First-principles data

| Crystal | Method | Remark | Result |
|---|---|---|---|
| non-crystalline indium tin germanium zirconium oxide (In0.42Sn0.27Ge0.18Zr0.13O1.79) | r2SCAN with HSE06's shift | a learned potential made the glass | calculated optical gap E_opt from Tauc extrapolation 2.88 eV; n(633 nm) 2.039 |
| non-crystalline hafnium strontium oxide (Hf0.73Sr0.27O1.73) | r2SCAN with HSE06's shift | a learned potential made the glass | calculated optical gap E_opt from Tauc extrapolation 5.46 eV; n(633 nm) 2.002 |
| amorphous Si70B30 oxynitride with 22% N | r2SCAN with HSE06's shift | a learned potential made the glass | calculated optical gap E_opt from Tauc extrapolation 5.56 eV; n(633 nm) 1.573 |
| non-crystalline aluminum boron sodium silicon oxide (Al0.43B0.23Na0.22Si0.12O1.34) | r2SCAN with HSE06's shift | a learned potential made the glass | calculated optical gap E_opt from Tauc extrapolation 6.01 eV; n(633 nm) 1.539 |
| amorphous Si80Sr20 oxide | r2SCAN with HSE06's shift | a learned potential made the glass | calculated optical gap E_opt from Tauc extrapolation 6.65 eV; n(633 nm) 1.542 |
| non-crystalline aluminum boron silicon oxide (Al0.51B0.28Si0.21O1.605) | r2SCAN with HSE06's shift | a learned potential made the glass | calculated optical gap E_opt from Tauc extrapolation 6.36 eV; n(633 nm) 1.559 |
| non-crystalline SiAlON (32.9 at.% Si, 9.3 at.% Al, 13.9 at.% O and 43.9 at.% N) | r2SCAN with HSE06's shift | a learned potential made the glass | calculated optical gap E_opt from Tauc extrapolation 4.68 eV; n(633 nm) 1.942 |
| non-crystalline aluminum tantalum hafnium oxide (Al0.46Ta0.29Hf0.25O1.915) | r2SCAN with HSE06's shift | a learned potential made the glass | calculated optical gap E_opt from Tauc extrapolation 4.96 eV; n(633 nm) 1.943 |
| non-crystalline Se-Si-Ge-Sb (16 at.% Si, 9 at.% Ge and 9 at.% Sb, balance Se) | r2SCAN with HSE06's shift | a learned potential made the glass; this method failed a lab check: Tauc gap, between like materials | calculated optical gap E_opt from Tauc extrapolation 1.99 eV |
| non-crystalline zirconium tantalum hafnium strontium oxide (Zr0.53Ta0.27Hf0.14Sr0.06O2.075) | r2SCAN with HSE06's shift | a learned potential made the glass | calculated optical gap E_opt from Tauc extrapolation 4.90 eV; n(633 nm) 2.142 |
| non-crystalline Se-Sb-Ge (31 at.% Sb and 18 at.% Ge, balance Se) | r2SCAN with HSE06's shift | a learned potential made the glass; this method failed a lab check: Tauc gap, between like materials | calculated optical gap E_opt from Tauc extrapolation 1.06 eV |
| non-crystalline Se-Ge-Te-Si (27 at.% Ge, 21 at.% Te and 5 at.% Si, balance Se) | r2SCAN with HSE06's shift | a learned potential made the glass; this method failed a lab check: Tauc gap, between like materials | calculated optical gap E_opt from Tauc extrapolation 1.17 eV |
| amorphous Ge28Sb17Se55 | r2SCAN with HSE06's shift | a learned potential made the glass; this method failed a lab check: Tauc gap, between like materials | calculated optical gap E_opt from Tauc extrapolation 1.10 eV |
| non-crystalline aluminum hafnium lanthanum oxide (Al0.45Hf0.38La0.17O1.69) | r2SCAN with HSE06's shift | a learned potential made the glass | calculated optical gap E_opt from Tauc extrapolation 5.87 eV; n(633 nm) 1.906 |
| non-crystalline Sc-doped Al2O3 (17 cation % Sc) | r2SCAN with HSE06's shift | a learned potential made the glass | calculated optical gap E_opt from Tauc extrapolation 5.97 eV; n(633 nm) 1.750 |
| non-crystalline SiAlON (36.8 at.% Si, 5 at.% Al, 12.2 at.% O and 46 at.% N) | r2SCAN with HSE06's shift | a learned potential made the glass | calculated optical gap E_opt from Tauc extrapolation 4.88 eV; n(633 nm) 1.960 |
| non-crystalline niobium tantalum silicon oxide (Nb0.56Ta0.34Si0.1O2.45) | r2SCAN with HSE06's shift | a learned potential made the glass | calculated optical gap E_opt from Tauc extrapolation 4.27 eV; n(633 nm) 2.075 |
| non-crystalline indium aluminum tungsten oxide (In0.75Al0.17W0.08O1.62) | r2SCAN with HSE06's shift | a learned potential made the glass | calculated optical gap E_opt from Tauc extrapolation 3.02 eV; n(633 nm) 2.042 |
| amorphous La61Y20Ti19 oxide | r2SCAN with HSE06's shift | a learned potential made the glass | calculated optical gap E_opt from Tauc extrapolation 4.69 eV; n(633 nm) 2.087 |
| non-crystalline IGTO (Sn:In:Ga = 53:32:15) | r2SCAN with HSE06's shift | a learned potential made the glass | calculated optical gap E_opt from Tauc extrapolation 2.27 eV; n(633 nm) 2.062 |
| non-crystalline lanthanum hafnium aluminum titanium oxide (La0.38Hf0.27Al0.2Ti0.15O1.71) | r2SCAN with HSE06's shift | a learned potential made the glass | calculated optical gap E_opt from Tauc extrapolation 4.68 eV; n(633 nm) 2.027 |
| non-crystalline LaHfAlON (23.4 at.% La, 10.4 at.% Hf, 9.5 at.% Al, 29.5 at.% O and 27.2 at.% N) | r2SCAN with HSE06's shift | a learned potential made the glass | calculated optical gap E_opt from Tauc extrapolation 3.18 eV; n(633 nm) 2.345 |
| non-crystalline tantalum silicon lanthanum oxide (Ta0.68Si0.24La0.08O2.3) | r2SCAN with HSE06's shift | a learned potential made the glass | calculated optical gap E_opt from Tauc extrapolation 4.90 eV; n(633 nm) 1.961 |
| non-crystalline aluminum silicon tellurium oxide (Al0.21Si0.1Te0.69O1.895) | r2SCAN with HSE06's shift | a learned potential made the glass | calculated optical gap E_opt from Tauc extrapolation 3.83 eV; n(633 nm) 1.992 |